Simulation summary

KLiTi4O8 [F-43m], neutral O interstitial, 28-atom cell
functional: PBE
N(E) within ~0.4 eV of E$_{F}$: 0.224 states/eV per atom

NiPd$_{3}$Pt$_{2}$Si$_{3}$ (nickel palladium platinum silicide) [Amm2]
functional: SevenNet-l3i5 (machine-learned potential)
enthalpy of formation: -0.71 eV per atom

TaNbC2, (110) film, about 11 Å thick ({100} on the underlying cubic axes)
functional: PBEsol
work function φ: 3.70 eV

InGa$_{5}$As$_{6}$ (indium gallium arsenide) [P3m1], point defect Zn$_\text{Ga}$ (site 2 of 5), 1/20 substitution
functional: PET-OMat-S+D3(BJ) (machine-learned potential)
substitution energy E$_{sub}$: 0.40 eV